## a-Si₃N₄ with 4.3 NH₂/nm² and 4.3 NH/nm², reaction [C2H3O2]* + HfCp(NMe2)3 → NMe2* + [C2H3O2]Hf(C5H5)(NMe2)2 (HfCp(NMe2)3 = (cyclopentadienyl)tris(dimethylamido)hafnium) at a full inhibitor layer of acetic acid (bound by AcOH + NH2* → C2H3O2* + NH3; 4.3 per nm²), 1.16 nm² surface unit cell
r²SCAN+rVV10 results
remark: one patch of a glass that a learned potential made; the slab has a lower form
transition-state Bader charge of the reacting Si atom: 3.12 e
transition-state Bader charge of the reacting O atom: -1.32 e
transition-state Bader charge of the reacting Hf atom: 2.39 e
transition-state Bader charge of the reacting N atom: -1.39 e